Computed values

r²SCAN gives GaNbO4 (Pnc2) (at 300 K) a phonon thermal conductivity in the a direction inside one 100 nm grain of 4.6 W/m·K, a b-axis lattice thermal conductivity of a single 100 nm grain of 4.1 W/m·K and a c-axis lattice thermal conductivity of a single 100 nm grain of 2.7 W/m·K.
r²SCAN+rVV10 gives AlSe (P6₃/mmc) a vibrational free energy at 50 K of 40 meV atom⁻¹, a vibrational free energy at 100 K of 36 meV atom⁻¹, a vibrational free energy at 200 K of 19 meV atom⁻¹, a vibrational free energy at 298 K of -8 meV atom⁻¹, a vibrational free energy at 600 K of -131 meV atom⁻¹ and a vibrational free energy at 1000 K of -353 meV atom⁻¹.
HSE predicts that RbFeSe₂ (C2/c) has an electronic dielectric constant of 5.11, a refr. index of 2.26, a birefringence Δn of 0.514, a R (below E_g) of 0.149 and an electronic contribution to the polarizability of 16.0 Å³ per formula unit.
HSE06+SOC predicts that electrons in SrZrF6 (Cmme) (remark: The electrons are so heavy that they may hop rather than move in bands, which the calculation assumes) has a thermoelectric power at room temperature and a carrier density of 1e+18 cm⁻³ of -765 uV/K, a thermoelectric power at room temperature and a carrier density of 1e+19 cm⁻³ of -566 uV/K, a thermoelectric power at room temperature and a carrier density of 1e+20 cm⁻³ of -368 uV/K and a thermoelectric power at room temperature and a carrier density of 1e+21 cm⁻³ of -171 uV/K.
r²SCAN+SOC predicts that LiBiPd2O4 (P4/nmm) (remark: The undoped crystal's own electrons and holes change the coefficient by 10 μV/K or more up to 10¹⁸ per cm³ at 600 K and up to 10¹⁹ at 900 K, and the second set's often at heavier doping and lower temperature too. Those values, of which some even have their sign reversed, hang on the gap, and on giving electrons and holes the same relaxation time. r2SCAN usually makes a gap too narrow. HSE06 gives these bands a gap of 1.66 eV) has a thermopower S (undoped, a direction, 300 K) of -468 uV/K, a thermopower S (undoped, a direction, 600 K) of -274 uV/K, a thermopower S (undoped, a direction, 900 K) of -211 uV/K, an intrinsic c-axis thermopower at room temperature of -68 uV/K, an intrinsic c-axis thermopower at 600 K of -56 uV/K and an intrinsic c-axis thermopower at 900 K of -74 uV/K.
HSE06+SOC predicts that conduction electrons in Li₂PtO₃ (C2/m) has a thermoelectric power at 600 K and a carrier density of 1e+18 cm⁻³ of -704 uV/K, a thermoelectric power at 600 K and a carrier density of 1e+19 cm⁻³ of -506 uV/K, a thermoelectric power at 600 K and a carrier density of 1e+20 cm⁻³ of -311 uV/K and a thermoelectric power at 600 K and a carrier density of 1e+21 cm⁻³ of -145 uV/K.
r²SCAN+rVV10 gives Ba2CaAl2As4 (C2/m) (at 300 K) a frequency at 50% cumulative lattice thermal conductivity of 47 1/cm and a frequency at 90% cumulative lattice thermal conductivity of 127 1/cm.
HSE06+SOC gives PtSnS (Pca21) a S (undoped, 600 K) of -303 uV/K and a S (undoped, 900 K) of -176 uV/K.